First-principles data

When Pd1 Pt2 Ru1 (space group P4/mmm) is calculated with r²SCAN, the lightness in the CIE L*a*b* color space is 90, the CIELAB red-green coordinate a* is 0.00, the b* value is 2 and the colour coordinate C* (CIELAB) is 2.

We ran r²SCAN on Cu4 Ge3 In1 Sr2 (space group P4̄m2) and found that its unscreened intraband plasma energy is 5.29 eV, its minimum unscreened ħω_p over polarizations is 4.67 eV, its lowest volume plasmon energy E_p is 13.21 eV, its LSPR quality factor −ε′/ε″ (λ = 633 nm) is 0.63, its percentage of solar radiation absorbed by an opaque slab is 37 % and its visible transmittance T_vis at a film thickness of 10 nm is 43 %.

We ran r2SCAN+U on F7 Ti2 Tl1 (space group Cmmm) and found that its magnetic moment per atom is 0.00 μ_B/atom.

We ran r²SCAN on Nb1 Ru3 Zr2 (space group Cmmm) and found that its zirconium electric field gradient (V_zz) is -0.77 ×10²¹ V/m², its quadrupole asymmetry parameter for zirconium is 0.54, its Zr NQCC (absolute value) is 3.29 MHz, its max. NQR freq. (Zr) is 0.940 MHz, its niobium electric field gradient (V_zz) is 0.73 ×10²¹ V/m² and its quadrupole asymmetry parameter for niobium is 0.27.

We ran r²SCAN on Ga4 Ir2 Pd1 Sr1 (space group R3̄m) and found that its density of states at the Fermi level is 0.37 per eV per atom.

When Cd1 Nd2 Ni2 (space group P4/mbm) is calculated with r²SCAN, the d_NN(Ni–Ni) is 2.42 angstrom, the nearest-neighbour Nd–Ni distance is 2.90 angstrom and the nearest-neighbour Ni–Cd distance is 3.01 angstrom.

We ran r²SCAN on Al1 Mn1 Pd5 (space group P4/mmm) and found that its ⟨V_Bader⟩(Mn) is 11.2 Å3, its ⟨V_Bader⟩(Pd) is 18.3 Å3 and its ⟨V_Bader⟩(Al) is 5.4 Å3.

When Np2 Pa1 Rb2 Se6 (space group C2/m) is calculated with r2SCAN+rVV10, the hole effective mass along the a axis is 13 m_0.

When Ba2PdPt3Ge4 (space group P-4m2) is calculated with r²SCAN, the optical dielectric constant (real part, 633 nm) is -11 and the imaginary permittivity ε″ at 633 nm is 13.

We ran r2SCAN+U on Mn1 O4 P1 (space group C2/c) and found that its Mn magnetic moment is 3.32 μB.

We ran r2SCAN+rVV10 on Rb2 Se4 Te1 (space group C2/m) and found that its hole effective mass along b is 0.53 m_0, its hole effective mass at 13° from the c* axis is 0.62 m_0 and its m_h at 13° to [100] is 1.5 m_0.

When C1 Co1 In1 Sc2 (space group P4/mmm) is calculated with r²SCAN, the carbon electric field gradient (V_zz) is -0.37 ×10²¹ V/m² and the quadrupole asymmetry parameter for carbon is 0.28.